DFT results

crystal & space group & system & method & remark & result \\
\hline
NiSi2 & Fm-3m & free-standing 0.43 nm diameter [100] nanowire, 6 atoms per repeat, as Ni2Si4 & PBEsol on rescaled r2SCAN geometries & this method missed its lab check on elements' work functions; partly reconstructed from the ideal cut; counted from a Fermi level inside its gap & work function Φ 4.34 eV \\
a-Si$_3$N$_4$ surface bearing 4.3 NH$_2$ groups and 4.3 NH groups per nm² & - & RuO4 adsorbed on a full inhibitor layer of benzenethiol (bound by PhSH + NH2* → C6H5S* + NH3; 3.4 per nm²), in-plane cell area 1.16 nm² & rev-vdW-DF2//r2SCAN+rVV10 & not checked against measurements; one patch of a glass that a learned potential made; the slab has a lower form & adsorption energy of the intact molecule, negative when bound -0.30 eV \\
Rh lattice-matched in-plane to an Cu(100) substrate & - & - & rev-vdW-DF2 & the same calculation in r2SCAN+rVV10 missed its lab check on wetting & film growth energy per atom for monolayer 3, referenced to the relaxed bulk metal 0.08 eV \\
the bcc Ta(110) / bcc Mo(110) junction & - & listed from the bottom up, strained by up to 2.4%, close-packed rows parallel & r2SCAN & an idealized interface & interface distance d$_{int}$ between the bottom Ta and top Mo slabs 2.25 Å; d$_{min}$(Ta–Mo) across the lower Ta/upper Mo interface 2.77 Å \\
polar o-phase (Pca21) ZrO$_2$ (001) film with 6 layers of metal ions and vacuum on both sides & - & polarization along the c axis, (1×2) surface cell, 1 O²⁻ added to the positive side and 1 removed from the negative side per 53 Å² & r2SCAN+rVV10 & not checked against measurements & mean nearest-neighbor cation–anion distance in cation layer 1 from the polarization's positive face 2.046 Å; mean nearest-neighbor cation–anion distance in cation layer 2 from the polarization's positive face 2.141 Å; mean nearest-neighbor cation–anion distance in cation layer 3 from the polarization's positive face 2.156 Å; mean nearest-neighbor cation–anion distance in cation layer 4 from the polarization's positive face 2.149 Å; mean nearest-neighbor cation–anion distance in cation layer 5 from the polarization's positive face 2.138 Å; mean nearest-neighbor cation–anion distance in cation layer 6 from the polarization's positive face 2.080 Å \\
gaseous GeHI2 & - & name: diiodogermyl radical & binary-encounter-Bethe (BEB) theory on Hartree-Fock orbitals with an ωB97M-V threshold & not checked against measurements & σ$_{ion}$ (total, electron impact, 70 eV) 14.0 Å²; σ$_{ion}$ (total, electron impact, 100 eV) 12.7 Å²; σ$_{ion}$ (total, electron impact, 200 eV) 9.09 Å²; σ$_{ion}$ (total, electron impact, 500 eV) 4.94 Å²; σ$_{ion}$ (total, electron impact, 1000 eV) 2.90 Å² \\
amorphous InGaZnO$_4$ quenched at 270 K/ps & - & O atom (bonded to 3 In and 1 Ga at 1.89 to 2.27 Å), sample 5, generated by quenching, no defect introduced & r2SCAN with semicore states & such values missed their lab check; a learned potential made the glass; the sign means little, as η is near 1 & C_Q (e²qQ/h) of ¹⁷O 1.99 MHz \\
ZrO$_2$:Ce (antipolar Pbca, 12.5% of cation sites, adjacent cation planes ⊥ polar-phase b filled sequentially) & - & variable-cell relaxation to zero stress, Zr$_{28}$Ce$_4$O$_{64}$ supercell & HSE06 on r2SCAN+rVV10 geometries & not checked against measurements & highest occupied electronic level measured from that of the polar Pca2_1 structure, with energies lined up at the anions -0.11 eV; E$_{CBM}$ − E$_{CBM}$(polar Pca21 phase), aligned at the anions 0.02 eV \\
gaseous IrO2(OH)2 & - & name: dihydroxodioxoiridium & ωB97X-D3(BJ) & - & lowest integrated spin density on one hydroxyl ligand (Hirshfeld partitioning) -0.01; highest Hirshfeld fragment spin population among the hydroxido ligands 0.00 \\
rutile polymorph of TiO$_2$ & - & C2/c phase, (111) film at 25% of the coherency strain on MoO$_2$, ideal rutile frame with a ≤ b & LDA & the same calculation in r2SCAN+rVV10 missed its lab check; r2SCAN+rVV10 missed a lab check of how strain shifts anatase's soft mode; undoped rutile TiO2 comes out much too soft & frequency of the soft mode polarized along a 100 1/cm; soft-mode wavenumber along b 100 1/cm; soft-mode frequency along the c axis 86 1/cm; soft-mode fraction of the ionic dielectric constant along a 0.21; soft-mode fraction of the ionic dielectric constant along b 0.21; relative contribution of the soft mode to the lattice dielectric constant along c 0.42 \\
the reaction RhHCl2* + H* → RhCl2* + H2* on Rh(111) & - & - & rev-vdW-DF2 & this method puts whole depositions too far uphill & Δ$_r$E for separately adsorbed species 0.43 eV \\
reaction PH$_2$(CF$_3$)(g) + e⁻ → PH$_2$⁺(g) + CF$_3$(g) + 2e⁻ & - & - & B2GP-PLYP-D3(BJ)//ωB97X-D3(BJ) & not checked against measurements & thermochemical reaction threshold ΔE(0 K) 12.76 eV \\